First-principles data

Calculations on interstitial N next to interstitial N in wurtzite AlN [P63mc] (charge 0, C1 symmetry, local vibrational mode: the 2nd highest of 3, mainly a stretch of N-N) with r²SCAN yield a harmonic frequency of 1197 cm-1, a harmonic wavenumber ν̃ with both of the defect's nitrogen-14 atoms replaced by nitrogen-15 of 1173 cm-1 and a vibrational frequency in the harmonic approximation with an N at 1.39 Å from the defect's N labeled as ¹⁵N rather than ¹⁴N of 1184 cm-1.
With HSE06-D3(BJ), we obtain for the band of the symmetric C-H stretch of CH3 bonded to Si (3 modes per cell) at the reacting site after the step N-H* + SiMe3(NMe2) → N-SiMe3* + HNMe2 on β-Si3N4(10-10) covered with NH2 (4.5 nm⁻²) and NH (4.5 nm⁻²) (1.3 nm² surface cell) (remark: such values missed their lab check in r2SCAN+rVV10; the product may have lower forms) an intensity-weighted centroid of the harmonic frequencies of 3033 cm-1.
Calculations on the band of the antisymmetric deformation of CH3 bonded to Al and Ru (the higher in wavenumber of 2 such; one mode per cell) at the reacting site after the step AlMe3 → AlMe2* + Me* on Ru(0001)-(2×2)-O (hcp hollow, 1/4 ML) (1.0 nm² surface cell) with r2SCAN+rVV10 (remark: such values missed their lab check in r2SCAN+rVV10; the product may have lower forms) yield a harmonic vibrational frequency of 1400 cm-1 and a harmonic frequency with H replaced by D of 1020 cm-1.
Calculations on a Sr–C defect pair (Sr_Hf–C_O) in polar orthorhombic HfO2 [#29] (charge -1, at a 3-fold site of O, C1 symmetry, local vibrational mode: the 2nd highest of 2, an asymmetric Hf-C-Hf stretch) with HSE06 at r2SCAN's lattice (remark: its lab check passed, but had no case like this; may lie within the host's longitudinal optical band) yield a harmonic frequency of 808 cm-1.
Calculations on the band of the Mo-C stretch of CH3 bonded to Mo (one mode per cell) at the reacting site after the step O-MoCl4* + AlMe3 → O-MoMeCl3* + AlMe2Cl (earlier: MoCl5 binds at O-H and loses Cl as HCl) on alpha-cristobalite SiO2 (101) surface carrying 4.9 × 10¹⁴ single silanols/cm² (1.6 nm² surface cell) with rev-vdW-DF2 (remark: such values missed their lab check in r2SCAN+rVV10; the product may have lower forms) yield a harmonic vibrational frequency of 501 cm-1.
Calculations on interstitial H next to interstitial H in HfZrO4 [Pc] (polar orthorhombic phase, Hf and Zr in alternate (001) planes, charge -2, C1 symmetry, local vibrational mode: the 3rd highest of 6) with r²SCAN yield a harmonic frequency of 1365 cm-1, a harmonic vibrational frequency (96-site supercell, single k-point) of 1367 cm-1 and a harmonic wavenumber with deuterium substituted for both of the defect's hydrogen atoms of 983 cm-1.
With r²SCAN, we obtain for a Si-for-Sn substitution in rutile SnO2 (charge 0, D2h symmetry, local vibrational mode: the highest of 3, mostly of atoms other than the defect's Si, in a phonon gap) (remark: its lab check passed, but had no case like this) a harmonic frequency of 433 cm-1.
Calculations on the band of the antisymmetric Mo-C stretch of C bonded to three Mo, O and W (the highest in wavenumber of 3 such; one mode per cell) at the reacting site after the step W(CO)6 → W(CO)5* + CO* on bare Mo(110) (1.1 nm² cell) with r2SCAN+rVV10 (remark: such values missed their lab check in r2SCAN+rVV10; the product may have lower forms) yield a harmonic vibrational frequency of 468 cm-1.
With RPBE at r2SCAN's lattice, we obtain for Mn on Ga's site next to S on N's site in wurtzite GaN [P63mc] (charge +1, Cs symmetry, local vibrational mode: the 3rd highest of 3, in a phonon gap) (remark: its lab check passed, but had no case like this) a harmonic frequency of 368 cm-1.
Calculations on Si on In's site next to interstitial H in zinc-blende InP [F-43m] (charge 0, C3v symmetry, local vibrational mode: the 7th highest of 7, 2-fold degenerate, in a phonon gap) with r²SCAN (remark: its lab check passed, but had no case like this) yield a harmonic frequency of 205 cm-1 and an ω_harm (defect ²⁸Si → ³⁰Si) of 203 cm-1.
Calculations on the band of the twist of SiH2 bonded to N and O (mixed with the C-C stretch of CH3 bonded to C; one mode per cell) at the reacting site before the step O-SiH2(NHtBu)* + H2O → O-SiH2(OH)* + tBuNH2 (earlier: SiH2(NHtBu)2 binds at O-H and loses NHtBu as tBuNH2) on amorphous InGaZnO4 with 6.9 OH/nm² (1.2 nm² surface cell) with r2SCAN+rVV10 (remark: such values missed their lab check in r2SCAN+rVV10; one small patch, and a learned potential made the glass) yield a harmonic vibrational frequency of 810 cm-1.
With r²SCAN, we obtain for N on Se's site next to a vacancy of Se in 2H-WSe2 [P63/mmc] (2H polytype, at the measured lattice, charge +1, C3v symmetry, local vibrational mode: the 2nd highest of 2) a harmonic frequency of 443 cm-1 and a harmonic vibrational frequency with the defect's ¹⁴N replaced by ¹⁵N of 431 cm-1.
Calculations on the band of the O-H stretch of weakly hydrogen-bonded OH bonded to two Al (the lower in wavenumber of 2 such; one mode per cell) at the reacting site before the step O-SiMe3* + AlMe3 → O-AlMe2* + SiMe4 (earlier: SiMe3(NMe2) binds at O-H and loses NMe2 as HNMe2) on (0001)-oriented α-Al2O3 with a hydroxylated surface (15.3 bridging OH sites/nm²) (1.4 nm² surface cell) with rev-vdW-DF2 (remark: such values missed their lab check in r2SCAN+rVV10) yield a harmonic vibrational frequency of 3719 cm-1.
With rev-vdW-DF2, we obtain for the band of the rock of CH3 bonded to C (mixed with the wag of CH2 bonded to C and Zn; the 2nd highest in wavenumber of 3 such; one mode per cell) at the reacting site after the step ZnEt2 → ZnEt* + Et* on uncovered (111) face of iridium (1.0 nm² surface cell) (remark: such values missed their lab check in r2SCAN+rVV10; the product may have lower forms) a harmonic vibrational frequency of 1105 cm-1.
With r2SCAN+rVV10, we obtain for the band of the C-O stretch of CO bonded to Ni (one mode per cell) at the reacting site after the step Ni(CO)4 → Ni(CO)3* + CO* on uncovered (111) face of rhodium (1.0 nm² surface cell) (remark: such values missed their lab check in r2SCAN+rVV10; the product may have lower forms) a harmonic vibrational frequency of 2151 cm-1.
Calculations on an Y–N defect pair (Y_Zr–N_O) in monoclinic ZrO2 (charge +1, at a 3-fold site of O, C1 symmetry, local vibrational mode: the only one, mainly a stretch of O-N) with r²SCAN (remark: its lab check passed, but had no case like this) yield a harmonic frequency of 986 cm-1, a harmonic vibrational frequency with the defect's ¹⁴N replaced by ¹⁵N of 968 cm-1 and a harmonic wavenumber after ¹⁶O → ¹⁸O isotopic substitution of one oxygen atom 1.39 Å from the defect's nitrogen of 962 cm-1.
With r²SCAN, we obtain for a H–vacancy defect pair (H_i–V_Ti) in tetragonal TiSrO3 [#140] (charge -3, C1 but nearly Cs symmetry, local vibrational mode: the only one, mainly a stretch of O-H) (remark: the perfect host has unstable modes in r2SCAN) a harmonic frequency of 3612 cm-1, a harmonic wavenumber with deuterium substituted for the hydrogen atom of the defect of 2630 cm-1 and a harmonic wavenumber after ¹⁶O → ¹⁸O isotopic substitution of one oxygen atom 0.97 Å from the defect's hydrogen of 3600 cm-1.
With rev-vdW-DF2, we obtain for the band of the antisymmetric deformation of CH3 bonded to C (2 modes per cell) at the reacting site after the step Si-H* + Ru(EtCp)(dmpd) → Si-Ru(EtCp)* + Hdmpd (dmpd = 2,4-dimethylpentadienyl) on Si(100)-(2×1) with the dangling bond of each dimer atom saturated by H (1.2 nm² surface cell) (remark: the product may have lower forms) an intensity-weighted centroid of the harmonic frequencies of 1434 cm-1.